Calculations on S2SeTa2 in #11 with r²SCAN yield a g(E_F) of 0.41 per eV per atom.
With r²SCAN, we obtain for CuAu2GeSe4 in I-4 a density of states at the Fermi level with spin-orbit coupling of 0.61 per eV per atom.
With r²SCAN, we obtain for La2Ru3Si5 in #72 a Fermi-level DOS projected onto La 5d orbitals (per eV per La atom) of 0.25, a Fermi-level DOS projected onto La 4f orbitals (per eV per La atom) of 0.043, a Fermi-level DOS projected onto Ru 4d orbitals (per eV per Ru atom) of 0.36 and a Fermi-level DOS projected onto Si 3p orbitals (per eV per Si atom) of 0.15.
With r²SCAN, we obtain for Y5PdCu4 in P4/mmm an elastic tensor component C11 of 127 GPa, an elastic tensor component C12 of 54.1 GPa, an elastic tensor component C13 of 54.2 GPa, an elastic tensor component C33 of 127 GPa, an elastic tensor component C44 of 35.1 GPa and an elastic tensor component C66 of 36.3 GPa.
With r2SCAN+U, we obtain for Ac2MnO6Sc in #123 a spectral position of the reflectivity minimum of 740 nm and a reflectance at the local minimum of the reflection spectrum of 7 %.
Calculations on CeGe2O7Sr in #5 with r²SCAN yield an energy separation to the next conduction band of 0.15 eV, a hole mass of 6.5 m_e, a density-of-states mass m_d* for holes of 9.6 m_e, a N_V (300 K) of 7.5e+20 cm^-3 and an energy spacing of the two uppermost valence bands of 0.03 eV.
Calculations on Mg5TiZn6 in #65 with r²SCAN yield a g(E_F) of 0.37 per eV per atom.
Calculations on N3TiZr2 in #71 with r²SCAN yield a real relative permittivity (n² − k²) at 633 nm of -10 and an imaginary permittivity ε″ at 633 nm of 3.1.